[PBE+D3(BJ)] ordered PtS1.5Te0.5, isolated sheet: length of lattice vector a = 3.678 Å, cell parameter along the b axis = 6.369 Å, average nearest-neighbor distance = 2.465 Å, separation of the outermost nuclei along the surface normal = 7.551 Å, average nearest-neighbor distance around S (CN = 3) = 2.439 Å
[DFT-PBE] Y3SiF5 [P-62m], neutral V_Y center, supercell size: 27 atoms: largest atomic spin magnetic moment = 0.085 μB
[revTPSS] In3As2Sb [P3m1], neutral In_Sb center, vs. pure elements, 24 atoms/cell (remark: doubtful: it includes the strain energy of another functional's geometry): defect formation enthalpy ΔH_f = 1.13 eV
[DFT (LDA)] (100)-oriented B11 AgZr surface [P4/nmm], 8.6 Å thick film: density of states within about 0.2 eV of the Fermi energy = 0.931 states/eV per atom
[PBE0@PBE] In2Ga3P3As2 [Cm]: computed largest spacing between adjacent energy levels near the Fermi level = 1.830 eV, computed E_gap (HOMO-LUMO) = 1.830 eV
[DFT-PBEsol] Fe5Co [Cmmm], (010) surface, 17.9 Å film: computed bandgap = 0.00 eV
[PBE+D3(BJ)] MoSeTe [Pnma], isolated sheet, 1 monolayer: work function = 4.57 eV
[DFT-PBEsol] V2CSi [R-3m], N substituting for C, 25% N: density of states within about 0.4 eV of the Fermi energy = 0.930 states/eV per atom
[DFT-PBE] ordered In0.5Ga0.5As [P3m1], at a (0001) biaxial strain of -1.5%: length of lattice vector a = 4.147 Å, lattice constant c = 7.005 Å
[DFT-PBEsol] Ni3Fe [I4/mmm], (100) surface, 7.0 Å film: work function = 4.84 eV
[BLYP+D3(BJ)] Al10Sb5PAs4 [P1] (remark: doubtful: it includes the strain energy of another functional's geometry): enthalpy of formation = -0.43 eV atom⁻¹
[PET-MAD-S 1.6 (machine-learned potential)] BaSrHfZrO6 [Pmmm] (remark: doubtful: the cell and its end members may not have kept one structure): enthalpy of mixing ΔH_mix from the P4/mmm end members Ba2HfZrO6 and Sr2HfZrO6 = 1.261 meV per atom
[HSEsol] (11-20)-oriented GeSi5 surface [P3m1], slab thickness 5.9 Å, H-passivated: IP = 5.27 eV
[DFT-r2SCAN] Ge5C3 [P-43m]: cell volume per atom = 14.4 A^3/atom
[DFT-PBEsol] CuNiCo [P3m1], Li_Cu center, 11.1% Li doping: density of states within about 0.4 eV of the Fermi energy = 1.022 states/eV per atom, electron spin polarization in an energy window around E_F = -64.43 %, net spin magnetisation per cell = 19.57 μB, largest atomic spin magnetic moment = 1.687 μB
[PET-OMat-S (machine-learned potential)] magnesium metagermanate ilmenite, Zn_Mg center, sublattice concentration 1/8: ΔE_sub = 2.84 eV
[PW91] fluorite-type SrCl2 [Fm-3m], (111) surface, 16.0 Å film (remark: doubtful: it includes the strain energy of another functional's geometry): surface energy σ = 0.13 J m-2
[MACE-MPA-0 (machine-learned potential)] Cu5W [P6_322] (remark: without LO-TO splitting): top zone-centre optical mode = 221 1/cm
[PBE+D3(BJ)] BiSbN2F2 [C2/c], isolated sheet, 1 monolayer: enthalpy of formation = -0.64 eV atom⁻¹
[DFT-r2SCAN] (110)-oriented NiFe2 surface [Cmme], 3.5 Å thick film: density of states within about 0.2 eV of the Fermi energy = 0.645 states/eV per atom, electron spin polarization in an energy window around E_F = -54.89 %, largest atomic spin magnetic moment = 2.959 μB
[SevenNet-l3i5+D3(BJ) (machine-learned potential)] Ga2In2SSe3 [P3m1]: incompressibility = 32 GPa
[DFT-HSE06] (001)-oriented rock salt scandium mononitride surface [Fm-3m], 9.0 Å thick film: IP = 4.07 eV
[DFT (LDA)] Si3C [P-4m2]: density of states within about 0.4 eV of the Fermi energy = 0.134 states/eV per atom
[PBE+D3(BJ)] Pt4S2Se3Te3 [P3m1], Cl substituting for S (site 1 of 2), 25% Cl: density of states within about 0.4 eV of the Fermi energy = 0.370 states/eV per atom